r2SCAN run on PuTl2O2F4 (C2/m, #12) finished: minimum plutonium–oxygen bond distance d_min = 1.77 angstrom, minimum plutonium–fluorine bond distance d_min = 2.21 angstrom, minimum thallium–fluorine bond distance d_min = 2.73 angstrom